{"compound": "Cu4Au4Ga", "space_group": "I4/mmm", "method": "r2SCAN", "V/N [Å³/atom]": 14.7}
{"compound": "C₂₄H₃₄O₂S₂", "space_group": "P1̄", "method": "r²SCAN+rVV10", "conduction-band effective mass at 2° to the b direction [mₑ]": 3.4, "electron effective mass along a direction 4° from [100] [mₑ]": 20}
{"compound": "F4 Li1 Tl1", "space_group": "I4₁/a", "method": "r2SCAN", "conduction-band density-of-states effective mass [mₑ]": 0.57, "conduction-band effective DOS at room temperature [cm^-3]": 1.1e+19, "energy of the next conduction band above the lowest one [eV]": 2.68, "effective mass of a hole (m*h) [mₑ]": 8.9, "hole density-of-states effective mass [mₑ]": 26, "300 K effective density of valence-band states NV [cm^-3]": 3.4e+21}
{"compound": "Ba2 Se5 Si1", "space_group": "Cm", "method": "r²SCAN+rVV10", "dNN(Si–Se) [angstrom]": 2.25, "shortest Se–Se distance [angstrom]": 2.37, "dNN(Ba–Se) [angstrom]": 3.33}
{"compound": "Ag1 Ga1 Sr2", "space_group": "P4/mmm", "method": "r2SCAN", "occupation n_4d per Ag atom": 9.9, "occupied Ag 4d band center relative to the Fermi level [eV]": -4.76, "occupation n_4s per Ga atom": 1.7, "occupied Ga 4s band center relative to the Fermi level [eV]": -5.71, "occupation n_4p per Ga atom": 2.8, "occupied Ga 4p band center relative to the Fermi level [eV]": -1.08}
{"compound": "CaCu3O4", "space_group": "Cmmm", "method": "r2SCAN", "V/N [Å³/atom]": 12.0}
{"compound": "Ca1 Pt2 Ti1 Zn1", "space_group": "I4̄m2", "method": "r2SCAN", "Drude plasma frequency [eV]": 3.15, "rms electron group velocity at EF [×10⁵ m/s]": 2.98, "λ × ρ0 [×10⁻¹⁶ Ω m²]": 16.5, "ħω_p,min [eV]": 2.89, "max. plasma freq. [eV]": 3.27, "resistivity–mean free path product along the best axis [×10⁻¹⁶ Ω m²]": 15.7}
{"compound": "Ba2 K2 Se6 U1", "space_group": "C2/m", "method": "r²SCAN+rVV10", "calculated minimum direct band gap with spin-orbit coupling [eV]": 0.75}